M-YNbO4, substitutional N impurity at the O site, Wyck. 8f, x/a = 0.25, y/b = 0.47, z/c = 0.2; r2SCAN with HSE06 band edges; (+3/+2) triple donor level above the valence band: 1.08 eV; (+3/+2) triple donor level below the conduction band: 4.16 eV
LuNbO4 (P2/c), O vacancy defect, 4g site at (0.26, 0.44, 0.98); DFT-HSE06 (remark: further charges may be stable); (+2/+1) double donor level above the valence band: 3.62 eV; (+2/+1) double donor level below the conduction band: 1.35 eV; (+1/0) donor level above the valence band: 3.72 eV; (+1/0) donor level below the conduction band: 1.25 eV
CdAlAsSe (R3m), substitutional Dy impurity at the Cd site; r2SCAN+rVV10 with HSE06 band edges (remark: 4f levels left out); (+1/0) donor level above the valence band: 1.99 eV; (+1/0) donor level below the conduction band: 0.02 eV
Na2PbI4 (Cmmm), I vacancy, site 4g at 0.24 0 0; DD-RSH-CAM (remark: further charges may be stable); (+1/0) donor level above the valence band: 2.82 eV; (+1/0) donor level below the conduction band: 1.58 eV; (0/−1) acceptor level above the valence band: 3.18 eV; (0/−1) acceptor level below the conduction band: 1.22 eV
CaSe2O5 (Pbca), C on O's site, site 8c at 0.21 0.21 0.01; DFT-HSE06 (remark: further charges may be stable); (+4/+2) transition level above the valence band: 1.13 eV; (+4/+2) transition level below the conduction band: 3.78 eV; (+2/+1) double donor level above the valence band: 1.60 eV; (+2/+1) double donor level below the conduction band: 3.30 eV; (+1/0) donor level above the valence band: 1.85 eV; (+1/0) donor level below the conduction band: 3.05 eV
high-temperature La2WO6, W interstitial; DFT-HSE06; (+1/0) donor level above the valence band: 4.16 eV; (+1/0) donor level below the conduction band: 0.18 eV
MoO3 (Pna2_1), Mo interstitial; DFT-HSE06; (+6/+5) transition level above the valence band: 2.27 eV; (+6/+5) transition level below the conduction band: 0.81 eV
Sr7GeN6 (Pbcn), substitutional Sb impurity at the Ge site; DD-RSH-CAM; (+1/0) donor level above the valence band: 2.50 eV; (+1/0) donor level below the conduction band: 0.01 eV
beta-Ga2O3 (C2/m), Be–Ca complex (Be_Ga–Ca_Ga); PBE0 (remark: the host may rearrange around Be_Ga–Ca_Ga(+1)); (+1/0) donor level above the valence band: 0.94 eV
Ba2BN2F (Pnma), substitutional Be impurity at the B site; DD-RSH-CAM; (0/−1) acceptor level above the valence band: 1.85 eV; (0/−1) acceptor level below the conduction band: 2.98 eV
pseudowollastonite-type BaGeO3, substitutional F impurity at the O site, Wyck. 8f, x/a = 0.22, y/b = 0.41, z/c = 0.39; r2SCAN with HSE06 band edges; (+1/−1) transition level above the valence band: 3.59 eV; (+1/−1) transition level below the conduction band: 1.83 eV
layered LiNbO2, H interstitial; DFT-HSE06; (+1/0) donor level above the valence band: 1.72 eV; (+1/0) donor level below the conduction band: 0.69 eV; (0/−1) acceptor level above the valence band: 2.01 eV; (0/−1) acceptor level below the conduction band: 0.40 eV
MgAgAs-type TiPtGe, substitutional N impurity at the Ge site; DFT-HSE06; (+1/0) donor level above the valence band: 0.14 eV; (+1/0) donor level below the conduction band: 1.49 eV; (0/−1) acceptor level above the valence band: 0.67 eV; (0/−1) acceptor level below the conduction band: 0.96 eV; (−1/−2) double acceptor level above the valence band: 0.77 eV; (−1/−2) double acceptor level below the conduction band: 0.86 eV
chalcopyrite InGaP2 (I-42d), Si on Ga's site; DFT-HSE06; (+1/0) donor level above the valence band: 1.95 eV; (+1/0) donor level below the conduction band: 0.01 eV
LuY3O6 (C2), interstitial O; DFT-HSE06; (0/−2) transition level above the valence band: 2.03 eV; (0/−2) transition level below the conduction band: 3.56 eV
anti-CdCl2-type Cs2O (R-3m), Ca on Cs's site; DFT-HSE06; (+1/0) donor level above the valence band: 1.76 eV; (+1/0) donor level below the conduction band: 0.50 eV
TeOF2 (P2_1), F interstitial; DD-RSH-CAM; (+1/−1) transition level above the valence band: 3.53 eV; (+1/−1) transition level below the conduction band: 3.93 eV
ordered In0.875Ga0.125P (F-43m), In vacancy defect, Wyck. 4a, frac. coords. 0 0 0; r2SCAN+rVV10 with HSE06 band edges (remark: further charges may be stable); (+1/−3) transition level above the valence band: 1.16 eV; (+1/−3) transition level below the conduction band: 0.25 eV
m-HfO2, N–N complex (N_i–N_i); DFT-HSE06 (remark: N_i–N_i(+6) may not be converged); (+6/+4) transition level above the valence band: 0.33 eV; (+6/+4) transition level below the conduction band: 5.35 eV
zinc-blende InP (F-43m), C on P's site next to Cd on In's site; DFT-r2SCAN (remark: C_P–Cd_In(+2) can rearrange into a lower defect; the host may rearrange around C_P–Cd_In(+2); C_P–Cd_In can rearrange into a lower defect); (+2/−1) transition level above the valence band: -0.19 eV
HfZrO4 (Pc), La on Hf's site next to Ta on Hf's site, an ordered alloy; DFT-r2SCAN (remark: some electrons of La_Hf–Ta_Hf(-3) may be the host's own; some electrons of La_Hf–Ta_Hf(-4) may be the host's own); (−3/−4) transition level above the valence band: 4.43 eV
P2S7 (P2_1/c), substitutional Cl impurity at the S site, on the 4e position, fractional coordinates 0.45, 0.1, 0.62; DFT-HSE06 (remark: further charges may be stable); (+1/−1) transition level above the valence band: 1.80 eV; (+1/−1) transition level below the conduction band: 1.16 eV
Tm3B5O12 (Pmna), substitutional C impurity at the O site, 4g site at (0.25, 0.34, 0.25); r2SCAN with HSE06 band edges (remark: further charges may be stable; 4f levels left out); (−1/−2) double acceptor level above the valence band: 4.52 eV; (−1/−2) double acceptor level below the conduction band: 2.65 eV
CeHf3O8 (P-1), Hf vacancy, site 2i at 0.23 0.71 0.99; DFT-HSE06 (remark: further charges may be stable); (−1/−4) transition level above the valence band: 1.94 eV; (−1/−4) transition level below the conduction band: 1.99 eV